Simulation summary

Calculations on an In atom (neighbours O at 2.06, 2.12, 2.13, 2.18 and 2.20 Å; nearest metal Ga at 3.01 Å; 4.63 Å from the defect) at an O vacancy (charge +1; the missing O was bonded to 2 Ga and 1 Zn; nearest metals Ga at 1.7 Å, Ga at 1.9 Å, Zn at 2.3 Å, Ga at 3.6 Å and In at 3.8 Å) in amorphous InGaZnO4 of low density (4.75 g/cm³) with r²SCAN (remark: a learned potential made the glass; this form is never the stable one in HSE06) yield a N_s↑ − N_s↓ in the atom's PAW sphere of 0.005 electrons, a p-projected spin density integrated over the atomic PAW sphere of 0.004 electrons and an atomic d spin population ρ_d within the PAW radius of 0.001 electrons. With LAK on r2SCAN geometries, we obtain for a Zn atom (neighbours O at 2.00, 2.01, 2.08, 2.21 and 2.35 Å; H at 1.81 Å; nearest metal Zn at 3.01 Å; 1.81 Å from the defect) at interstitial H (charge 0; as H on metal; nearest metals Zn at 1.8 Å, Zn at 1.8 Å, Zn at 1.9 Å, Zn at 2.8 Å and In at 3.2 Å) in non-crystalline In-Zn oxide of metal composition In:Zn = 1:2 (remark: a learned potential made the glass; this form is never the stable one in HSE06) a N_s↑ − N_s↓ in the atom's PAW sphere of -0.004 electrons, a p-projected spin density integrated over the atomic PAW sphere of 0.001 electrons and an atomic d spin population ρ_d within the PAW radius of 0.054 electrons. Calculations on an O atom (neighbours Ga at 1.85 Å (which has 4 O), Zn at 1.87 Å (4 O), Zn at 1.94 Å (4 O); 2.51 Å from the defect) at interstitial H (charge 0; as H on metal; nearest metals Zn at 1.8 Å, Zn at 1.9 Å, Zn at 3.0 Å, Ga at 3.2 Å and Zn at 3.3 Å) in non-crystalline Ga-Zn oxide of metal composition Ga:Zn = 1:1 with LAK on r2SCAN geometries (remark: a learned potential made the glass; the structure isn't a minimum in HSE06; this form is never the stable one in HSE06) yield a N_s↑ − N_s↓ in the atom's PAW sphere of 0.004 electrons and a p-projected spin density integrated over the atomic PAW sphere of 0.106 electrons. Calculations on a Ga atom (neighbours O at 1.82, 1.83, 1.86 and 1.88 Å; H at 2.19 Å; nearest metal Ga at 3.01 Å; 2.19 Å from the defect) at interstitial H (charge 0; as H on metal; nearest metals Zn at 1.9 Å, Ga at 1.9 Å, Ga at 2.2 Å, Ga at 2.9 Å and Zn at 2.9 Å) in non-crystalline Ga-Zn oxide of metal composition Ga:Zn = 5:1 with LAK on r2SCAN geometries (remark: a learned potential made the glass; this form is never the stable one in HSE06) yield a N_s↑ − N_s↓ in the atom's PAW sphere of -0.004 electrons, a p-projected spin density integrated over the atomic PAW sphere of -0.006 electrons and an atomic d spin population ρ_d within the PAW radius of -0.001 electrons.